Computed values

According to r2SCAN, Ti substituting for Zr (site 3 of 3) in Zr5C3N2 (C2/m) (1 in 15) has a D(E) averaged from about 0.4 eV below to about 0.4 eV above EF of 0.230 states/eV per atom.
At the PBEsol level, Li at the Nb position in Nb3Se4 (P6_3/m) (sublattice concentration 1/12) shows a D(E) averaged from about 0.4 eV below to about 0.4 eV above EF of 0.411 states/eV per atom.
At the r2SCAN level, Au12CuZn3 (Im-3m) shows a D(E) averaged from about 0.4 eV below to about 0.4 eV above EF of 0.312 states/eV per atom and an energy of mixing ΔE_mix (reference states: Au3Cu and Au3Zn, both in space group Pm-3m) of -1.655 meV atom⁻¹.
At the r2SCAN level, Hf at the Ta position in N4NbTaV2 (P-6m2) (sublattice concentration 1/4) shows a D(E) averaged from about 0.4 eV below to about 0.4 eV above EF of 0.322 states/eV per atom.
According to PBEsol, AgAl5Ga (P4/mmm) has a D(E) averaged from about 0.4 eV below to about 0.4 eV above EF of 0.395 states/eV per atom.
At the HSE12s level, a neutral Rh-on-Zr antisite in Zr2TiRh3 (Immm) (36-atom cell) shows a D(E) averaged from about 0.4 eV below to about 0.4 eV above EF of 0.434 states/eV per atom.
At the WC level, Ni5V4 (I4/mmm) shows a D(E) averaged from about 0.4 eV below to about 0.4 eV above EF of 1.189 states/eV per atom.
At the PBEsol level, Co substituting for Ni (8-fold site) in YbNi5 (P6/mmm) (1 in 30) (remark: doubtful) shows a D(E) averaged from about 0.4 eV below to about 0.4 eV above EF of 2.766 states/eV per atom and a net magnetic moment of the simulation cell (spin only) of 14.93 Bohr magnetons.
At the r2SCAN level, TaMo (P4/nmm) shows a D(E) averaged from about 0.4 eV below to about 0.4 eV above EF of 0.683 states/eV per atom.
According to PBEsol, In at the Ge position in GeSc4Te3 (Cmmm) (sublattice concentration 1/4) has a D(E) averaged from about 0.4 eV below to about 0.4 eV above EF of 0.478 states/eV per atom.
At the PBEsol level, Co at the Pt position (4-fold site) in Pt2Si (P31m) (sublattice concentration 1/18) shows a D(E) averaged from about 0.4 eV below to about 0.4 eV above EF of 0.323 states/eV per atom.
At the HISS level, Sc3Ni8Sn (Cm) shows a D(E) averaged from about 0.4 eV below to about 0.4 eV above EF of 0.530 states/eV per atom.
According to r2SCAN, a neutral N-site vacancy (site 5 of 6) in Hf7N6Zr (Pm) (28-atom simulation cell) has a D(E) averaged from about 0.4 eV below to about 0.4 eV above EF of 0.365 states/eV per atom.
According to HSE06, Cu4Nb (I4/m) has a D(E) averaged from about 0.4 eV below to about 0.4 eV above EF of 0.466 states/eV per atom.
According to r²SCAN+SOC, Cr3IrV4 (P4/mmm) has a D(E) averaged from about 0.4 eV below to about 0.4 eV above EF of 0.566 states/eV per atom.
According to PBEsol, a neutral N-site vacancy (site 2 of 3) in AsGa4N3 (Pmn2_1) (32-atom simulation cell) has a D(E) averaged from about 0.4 eV below to about 0.4 eV above EF of 0.175 states/eV per atom.
According to PBEsol, Se at the S position in rock-salt SY (Fm-3m) (Se doping level: 25%) has a D(E) averaged from about 0.4 eV below to about 0.4 eV above EF of 0.431 states/eV per atom.
According to HSE06, Al substituting for Ga (site 1 of 5) in Ba2CuGa7 (C222) (1 in 21) (remark: doubtful) has a D(E) averaged from about 0.4 eV below to about 0.4 eV above EF of 0.293 states/eV per atom.
At the MN15-L level, a neutral H interstitial in AlCuNb (I4mm) (27-atom simulation cell) shows a D(E) averaged from about 0.4 eV below to about 0.4 eV above EF of 0.363 states/eV per atom.
According to PBEsol, AlFe6Ge (P-6m2) has a D(E) averaged from about 0.4 eV below to about 0.4 eV above EF of 0.850 states/eV per atom, a spin polarization near the Fermi level of -14.98 % and a largest atomic spin magnetic moment of 2.136 Bohr magnetons.
At the r²SCAN+SOC level, a neutral Cu-site vacancy in Cu2Ta3 (I4/mmm) (25-atom simulation cell) shows a D(E) averaged from about 0.4 eV below to about 0.4 eV above EF of 0.576 states/eV per atom.
At the AM05 level, a neutral Ir-on-Mg antisite in FeIr2Mg (Fm-3m) (32-atom simulation cell) shows a D(E) averaged from about 0.4 eV below to about 0.4 eV above EF of 0.649 states/eV per atom, a spin polarization near the Fermi level of 19.65 %, a net magnetic moment of the simulation cell (spin only) of 34.28 Bohr magnetons and a largest atomic spin magnetic moment of 3.180 Bohr magnetons.
According to r²SCAN+SOC, a neutral Mo-site vacancy (next to 2 Mo and 6 V) in Mo5V3 (Im-3m) (32-atom simulation cell) has a D(E) averaged from about 0.4 eV below to about 0.4 eV above EF of 0.764 states/eV per atom.
According to PBEsol, Bi at the As position in AsRh2Sb (P2_1/c) (Bi doping level: 12.5%) has a D(E) averaged from about 0.4 eV below to about 0.4 eV above EF of 0.460 states/eV per atom.
According to vdW-DF3-opt2, Hf3Ni2Si4 (C2/m) has a D(E) averaged from about 0.4 eV below to about 0.4 eV above EF of 0.369 states/eV per atom.
At the GFN1-xTB (tight binding) level, a neutral Si-on-C antisite (next to 1 C) in GeSi8C3 (Pmm2) (24-atom cell) shows a D(E) averaged from about 0.4 eV below to about 0.4 eV above EF of 0.166 states/eV per atom.
At the r2SCAN level, Ga at the Sn position (next to 3 S, 2 Se and 1 Te) in S3Se2Sn4Te3 (Cm) (sublattice concentration 1/8) shows a D(E) averaged from about 0.4 eV below to about 0.4 eV above EF of 0.191 states/eV per atom.
At the r2SCAN level, Cu4LaPt (F-43m) shows a D(E) averaged from about 0.4 eV below to about 0.4 eV above EF of 0.445 states/eV per atom.
According to vdW-DF3-opt1, Pt5SbSc (P4/mmm) (remark: doubtful: the average over energy may be far from the value at the Fermi level itself, and can even change the other way) has a D(E) averaged from about 0.4 eV below to about 0.4 eV above EF of 0.261 states/eV per atom.
At the r²SCAN+SOC level, neutral interstitial Ga in Ag2GaInSr (Imm2) (25-atom simulation cell) shows a D(E) averaged from about 0.4 eV below to about 0.4 eV above EF of 0.380 states/eV per atom.
According to HSE06, Au4Ba2GaGe3 (P-4m2) has a D(E) averaged from about 0.4 eV below to about 0.4 eV above EF of 0.396 states/eV per atom.
At the PBEsol level, Cr substituting for Ru in SrRuO3 (I4/mcm) (1 in 8) shows a D(E) averaged from about 0.4 eV below to about 0.4 eV above EF of 0.594 states/eV per atom, a spin polarization near the Fermi level of 3.19 %, a net magnetic moment of the simulation cell (spin only) of 12.58 Bohr magnetons and a largest atomic spin magnetic moment of 1.751 Bohr magnetons.